DFT results

HSE06 run on Ce2PaO6 (Immm) finished: calculated band gap in one spin channel = 4.76 eV
r2SCAN+U run on Li8NpO6 (R-3, rhombohedral) finished: m(Np) = 2.61 Bohr magnetons
r2SCAN run on LaRuSn (C2/m, monoclinic) (remark: metallic, and in good metals electrons carry most of the heat) finished: K/μ = 2.07, longitudinal sound velocity = 3.89 km/s, shear-wave speed cs = 2.11 km/s, average sound velocity = 2.35 km/s, TD = 242 K, glass limit of κ_lat = 0.54 W/m-K
HSE06 run on BaC4Mn3O12 (R32, rhombohedral) finished: calculated minimum direct band gap = 5.35 eV
r2SCAN run on AgIr3Sc4 (R-3m, rhombohedral) finished: main component Vzz of the EFG tensor at Ag = -0.74 ×10²¹ V/m², electric field gradient asymmetry η at the silver nucleus = 0.00
r2SCAN+rVV10 run on CsRb3K4Br8 (R-3m) finished: formation energy = -1.98 eV/atom
r2SCAN+rVV10 run on TcBr4 (Pbca) finished: modulus of rigidity (G) = 10.6 GPa, elastic modulus (E) = 26.0 GPa, Poisson ratio = 0.23, ρ_calc = 4.83 g cm⁻³, inverse volume compressibility = 15.2 GPa, universal anisotropy index A^U = 0.82
GW (G0W0 from r2SCAN) run on BrSSb (Pnma, orthorhombic) finished: calculated bandgap energy = 2.65 eV [experiment: optical gap = 2.2 eV (approximate, light absorption)]
r2SCAN run on Ta3W (P2/m, monoclinic) finished: avg. Bader charge (Ta) = 0.25 e, avg. Bader charge (W) = -0.74 e
r2SCAN run on ScAl2CON (R-3m) finished: avg. Bader vol. (Sc) = 8.6 Å3, avg. Bader vol. (Al) = 4.0 Å3, avg. Bader vol. (C) = 18.5 Å3, avg. Bader vol. (O) = 13.6 Å3, avg. Bader vol. (N) = 18.1 Å3
r2SCAN run on Pd3Pt12Cu (P4/mmm) finished: avg. Bader charge (Pd) = 0.19 e, avg. Bader charge (Pt) = -0.09 e, avg. Bader charge (Cu) = 0.50 e
r2SCAN run on Co2Ge2Th (I4/mmm, tetragonal) finished: magnetic moment = 0.35 μB/atom
r2SCAN run on Ga5IrZr3 (P-62m, hexagonal) finished: bulk resistivity times mean free path along the axis where the product is largest = 33.0 ×10⁻¹⁶ Ω m²
r2SCAN run on F5LiNaPd (C2/c, monoclinic) finished: mh* along [101] = 0.79 mₑ
r2SCAN+rVV10 run on Ag3SnTe4 (I-42m) finished: average interband ε₂ between 800 and 2500 nm = 6.4
r2SCAN run on BaSrMgAg (Amm2) finished: cell volume per atom = 38.4 Å^3/atom